Computed values

crystal	space group	system	method	remark	result
SnGaYLa	Amm2, No. 38	on the lattice of LaYGaAl	PBEsol	-	DOS near EF (about ±0.2 eV) 0.842 states/eV per atom; ⟨vF⟩ 2.603 10⁵ m/s; directionally averaged bare plasma frequency 2.911 eV; direction-averaged ρλ 18.82 10⁻¹⁶ Ω m²
Ti3MgN	Pm-3m, No. 221	-	PBEsol+SOC	-	DOS near EF (about ±0.2 eV) 0.626 states/eV per atom
ordered InAs0.25Sb0.75	P3m1, No. 156	-	LDA+SOC	-	DOS near EF (about ±0.2 eV) 0.046 states/eV per atom
Ti2WTaC4	P3m1, No. 156	on the lattice of TaWMo2C4	SOGGA	-	DOS near EF (about ±0.2 eV) 0.596 states/eV per atom
Si3C	C2/m, No. 12	+1.5% biaxial strain in the (001) plane	r2SCAN	-	DOS near EF (about ±0.2 eV) 0.185 states/eV per atom
Al4GaSb2N3	C2, No. 5	-	rSCAN	-	DOS near EF (about ±0.2 eV) 0.210 states/eV per atom
Zn2NbTi	P4/mmm, No. 123	-	r2SCAN	-	DOS near EF (about ±0.2 eV) 0.612 states/eV per atom; ⟨vF⟩ 4.304 10⁵ m/s; directionally averaged bare plasma frequency 4.873 eV; ab-plane unscreened plasma frequency 5.298 eV; Drude plasma energy ħω_p along the c axis 3.889 eV; direction-averaged ρλ 10.46 10⁻¹⁶ Ω m²
ordered SnSSe0.5Te0.5	P3m1, No. 156	+1% uniaxial strain along [1-100], other dimensions held	LDA (VWN)	-	DOS near EF (about ±0.2 eV) 0.230 states/eV per atom
CuAgCaSi2	I-4m2, No. 119	at 4.5 GPa	HISS	-	DOS near EF (about ±0.2 eV) 0.231 states/eV per atom
Hf3Se4Te2	C2/m, No. 12	-1.5% biaxial strain in the (100) plane	HSE06+D3(BJ)	-	DOS near EF (about ±0.2 eV) 0.045 states/eV per atom; strain-induced change in total energy 3.697 meV atom⁻¹; average of the two in-plane principal stresses (tension taken as positive) -1.549 GPa
GaCuRh2	Fm-3m, No. 225	on the lattice of Rh2CuSn	PBEsol	-	DOS near EF (about ±0.2 eV) 1.143 states/eV per atom; ⟨vF⟩ 3.100 10⁵ m/s; directionally averaged bare plasma frequency 5.504 eV; direction-averaged ρλ 7.830 10⁻¹⁶ Ω m²
AlCo2Sc	Fm-3m, No. 225	-	PBEsol	-	DOS near EF (about ±0.2 eV) 0.186 states/eV per atom; ⟨vF⟩ 3.335 10⁵ m/s
NiPtLa2N	P4/mmm, No. 123	-	r2SCAN	-	DOS near EF (about ±0.2 eV) 0.763 states/eV per atom
Hf2OSe	R3m	-	HSE06	-	DOS near EF (about ±0.2 eV) 0.280 states/eV per atom; ⟨vF⟩ 5.278 10⁵ m/s
VTaC2	R-3m	on the lattice of HfTaC2	PBEsol	-	DOS near EF (about ±0.2 eV) 0.498 states/eV per atom; ⟨vF⟩ 4.127 10⁵ m/s; directionally averaged bare plasma frequency 4.709 eV; ab-plane unscreened plasma frequency 5.023 eV; Drude plasma energy ħω_p along the c axis 4.008 eV; direction-averaged ρλ 10.35 10⁻¹⁶ Ω m²
VO	P4/nmm, No. 129	+2.25% shear strain between [100] and [001]	HSEsol	-	DOS near EF (about ±0.2 eV) 0.413 states/eV per atom; ⟨vF⟩ 4.209 10⁵ m/s; strain-induced change in total energy -6.052 meV atom⁻¹; tangential stress -6.840 GPa
CaGa3Al	I4mm	at 8 GPa	PBEsol	-	DOS near EF (about ±0.2 eV) 0.178 states/eV per atom
In2K	Imma, No. 74	-	r2SCAN	-	DOS near EF (about ±0.2 eV) 0.572 states/eV per atom
AlLiCa	P-62m, No. 189	on the lattice of CaMgAl	rSCAN	doubtful	DOS near EF (about ±0.2 eV) 0.932 states/eV per atom
LaAu2ZnGa	I-4m2	on the lattice of SrAu2ZnGa	PBEsol	-	DOS near EF (about ±0.2 eV) 0.644 states/eV per atom; directionally averaged bare plasma frequency 5.129 eV; ab-plane unscreened plasma frequency 5.568 eV; Drude plasma energy ħω_p along the c axis 4.112 eV; direction-averaged ρλ 11.47 10⁻¹⁶ Ω m²; in-plane ρ0 × λ (⊥ c) 9.474 10⁻¹⁶ Ω m²
GaAgHf	P-6m2, No. 187	-	LDA	-	DOS near EF (about ±0.2 eV) 0.568 states/eV per atom; ⟨vF⟩ 4.524 10⁵ m/s
TiNi2	Fd-3m	-	TPSS	-	DOS near EF (about ±0.2 eV) 1.354 states/eV per atom
Cu3PSe4	P-43m, No. 215	+0.5% biaxial strain in the (001) plane	r2SCAN	-	DOS near EF (about ±0.2 eV) 0.327 states/eV per atom; strain-induced change in total energy 0.251 meV atom⁻¹; average of the two in-plane principal stresses (tension taken as positive) 0.367 GPa
Ti2SiGe	P2/m	-	N12	-	DOS near EF (about ±0.2 eV) 0.606 states/eV per atom
TiAl3-type Pd3In	I4/mmm	-	r2SCAN+SOC	-	DOS near EF (about ±0.2 eV) 0.378 states/eV per atom; ⟨vF⟩ 6.956 10⁵ m/s
CoMoZrHf	P4mm, No. 99	on the lattice of HfZrMoRh	MS-B86bl	-	DOS near EF (about ±0.2 eV) 0.895 states/eV per atom; ⟨vF⟩ 3.731 10⁵ m/s; spin polarization near the Fermi level -2.87 %; highest spin magnetic moment among all atomic sites 1.214 μ_B
Pt2Nb	Immm, No. 71	+1.6% biaxial strain in the (001) plane, other dimensions held	PBEsol	-	DOS near EF (about ±0.2 eV) 0.576 states/eV per atom; ⟨vF⟩ 5.930 10⁵ m/s; strain-induced change in total energy 15.41 meV atom⁻¹; average of the two in-plane principal stresses (tension taken as positive) 9.425 GPa
Sn2ZrSe4Te2	P3m1, No. 156	-	r2SCAN+rVV10	-	DOS near EF (about ±0.2 eV) 0.140 states/eV per atom
AlNiMoW	F-43m, No. 216	-	PBEsol	-	DOS near EF (about ±0.2 eV) 0.832 states/eV per atom; ⟨vF⟩ 3.105 10⁵ m/s
AgSn2Te3	Immm	+1% uniaxial strain along [010]	HSE03	-	DOS near EF (about ±0.2 eV) 0.357 states/eV per atom; strain-induced change in total energy 0.611 meV atom⁻¹; tension-positive uniaxial stress 0.811 GPa
Sn2Ru	I4/mcm, No. 140	-	r2SCAN-L	-	DOS near EF (about ±0.2 eV) 0.630 states/eV per atom
Ga2V3HfN2	P3m1, No. 156	-	r2SCAN	-	DOS near EF (about ±0.2 eV) 0.669 states/eV per atom